compound; symmetry; case; theory; remark; result
α-cristobalite SiO2(101) with 4.9 single silanols per nm²; -; "Sb atom (in C6H18ClGaSbSi2; bonded to Ga and 2 Si) of the adsorbed product of the step O-GaCl2* + Sb(SiMe3)3 → O-GaCl(Sb(SiMe3)2)* + SiMe3Cl (earlier: GaCl3 monomer binds at O-H and loses Cl as HCl), coverage 0.61 per nm²"; r2SCAN on r2SCAN+rVV10 geometries; "the product may have lower forms; less sure, as electrons probably drifted into a level that the hole pulls down"; "net Bader charge of the core-ionized antimony atom, core-hole charge included -0.61 e; Bader electron gain ΔN of the adsorbate in response to core ionization (overestimates the transferred charge) 0.15"
arsenic atom replacing tin in a free-standing 1T-SnSe₂ monolayer; -; -; DFT-HSE06; -; "charge state with the lowest formation energy at midgap EF 0.00 e; highest thermodynamically stable charge state 1 e; lowest thermodynamically stable charge state -1 e"
thermal ALD of Ru on Ru(0001) from Ru(hfac)2(CO)2, then AlH3(N(CH3)3); -; doses: 10 Pa for 2 s then 100 Pa for 10 s, with 5 s purges, hfac: hexafluoroacetylacetonate; a mean-field microkinetic model on optB88-vdW//rev-vdW-DF2 (worse than guessing on published processes); "this model missed its lab check; the model has no sink for the precursor's carbon, so any that stays limits growth; the cycles deposit an excess of the co-reactant's metal, with solid AlN favoured; the co-reactant alone keeps depositing its own metal"; "net areal density of Ru atoms added per cycle at 200 °C 0.039 atoms/nm²; net areal density of Ru atoms added per cycle at 400 °C 0.066 atoms/nm²"
trigonal divanadium nitride; P3̄1m; Au diffusion via vacancies, on V's site, paired with a vacancy of V; RPBE on r2SCAN geometries; the same calculation in r2SCAN missed its lab check; activation energy for diffusion with a frozen-in vacancy concentration 2.03 eV